Simulation summary

r2SCAN predicts that Sn3GaIn4Ba2 (space group P-4m2) has an enthalpy of formation of -0.4 eV/atom.